pristine MgO (100) facet, surface O atom (bonded to 4 Mg, and to Sn of the adsorbate; 0.4 Å above the adsorbate-free surface's top heavy atom) beside intact adsorbed Sn(NMe2)4, surface coverage 0.71 nm⁻² by r2SCAN+rVV10 -> shortest O–Mg bond length 2.18 Å, longest O-Mg bond distance 2.24 Å, O–Sn(ads) bond length 2.25 Å